First-principles data

diamond cubic Si, gold at an interstitial site (Au<sub>i</sub>), charge 0, spin 1/2, about Td symmetry by PBEsol on HSE06 geometries (remark: this charge is never the stable one; probably depends on the cell's size) -> total spin-up minus spin-down population of the Au atoms 0.10 electrons, total spin-up minus spin-down population of the Si atoms 0.90 electrons